Computed values

HSE06 on r2SCAN geometries run on amorphous InGaZnO4, O atom (bonded to 1 In, 1 Ga and 1 Zn; 3.41 Å from the defect) at interstitial H (charge -1; as H on metal; nearest metals In at 1.9 Å, Ga at 2.0 Å, Zn at 2.6 Å, Ga at 3.1 Å and Zn at 3.4 Å) (remark: such values missed their lab check; a learned potential made the glass; usually not the lowest form at this charge; the sign means little, as η is near 1) finished: ¹⁷O quadrupolar coupling constant C_Q = 3.80 MHz